Computed values

We ran ωB97X-D3(BJ) on the gas-phase oxidative addition Rh(hfac)(CO) + CH3OH -> RhH(CH3O)(hfac)(CO) (hfac = hexafluoroacetylacetonate) (hfac: hexafluoroacetylacetonate) and found that its oxygen–hydrogen distance across the broken bond in the product is 2.63 angstrom, its Mayer bond index for the cleaved O-H bond in the product is 0.03, its new Rh–O bond length in the product is 1.93 angstrom, its MBO(Rh–O) for the new bond in the product is 0.86, its new Rh–H bond length in the product is 1.50 angstrom and its MBO(Rh–H) for the new bond in the product is 0.96. We ran ωB97X-D3(BJ) on the reactant complex of the gas-phase oxidative addition MoHCp(CO)2 + CH3OH → MoH2(CH3O)Cp(CO)2 (S = 0) and found that its d(O–H) for the bond broken by the reaction is 0.96 angstrom, its Mayer bond order of the O–H bond broken in the reaction is 0.94, its Mo–O distance (bond formed in the reaction) is 2.28 angstrom, its Mo-O MBO (bond formed on reaction) is 0.27, its Mo–H distance (bond formed in the reaction) is 2.65 angstrom and its Mo-H MBO (bond formed on reaction) is 0.03. When the gas-phase oxidative addition Ir(hfac)(CO)2 + CH3OH -> IrH(CH3O)(hfac)(CO)2 (hfac = hexafluoroacetylacetonate) (hfac: hexafluoroacetylacetonate) is calculated with ωB97X-D3(BJ), the oxygen–hydrogen distance across the broken bond in the product is 2.59 angstrom, the Mayer bond index for the cleaved O-H bond in the product is 0.00, the new Ir–O bond length in the product is 1.98 angstrom, the MBO(Ir–O) for the new bond in the product is 0.70, the new Ir–H bond length in the product is 1.56 angstrom and the MBO(Ir–H) for the new bond in the product is 0.89. When the transition state of the gas-phase oxidative addition NbCp(CO)3 + H2O → NbHCp(OH)(CO)3 (reaction path with spin multiplicity 1) is calculated with ωB97X-D3(BJ), the r_O–H (breaking bond) is 1.46 angstrom, the Mayer bond order of the breaking O–H bond is 0.27, the d(Nb–O) of the forming bond is 2.21 angstrom, the forming-bond Nb-O Mayer BO is 0.64, the d(Nb–H) of the forming bond is 1.83 angstrom and the forming-bond Nb-H Mayer BO is 0.53. We ran ωB97X-D3(BJ) on the gas-phase reaction Ir(Me-amd)(CO)2 + CH3OH → IrH(Me-amd)(CH3O)(CO)2 (Me-amd: N,N'-dimethylacetamidinate) (remark: a species has a lower, rearranged form) and found that its oxygen–hydrogen distance across the broken bond in the product is 2.60 angstrom, its Mayer bond index for the cleaved O-H bond in the product is 0.00, its new Ir–O bond length in the product is 2.01 angstrom, its MBO(Ir–O) for the new bond in the product is 0.64, its new Ir–H bond length in the product is 1.60 angstrom and its MBO(Ir–H) for the new bond in the product is 0.87. When the reactant complex of the gas-phase oxidative addition Cu(acac) + H2O → CuH(acac)(OH) (singlet; acac: acetylacetonate) is calculated with ωB97X-D3(BJ), the d(O–H) for the bond broken by the reaction is 0.98 angstrom, the Mayer bond order of the O–H bond broken in the reaction is 0.95, the Cu–O distance (bond formed in the reaction) is 2.03 angstrom, the Cu-O MBO (bond formed on reaction) is 0.38, the Cu–H distance (bond formed in the reaction) is 2.28 angstrom and the Cu-H MBO (bond formed on reaction) is 0.00.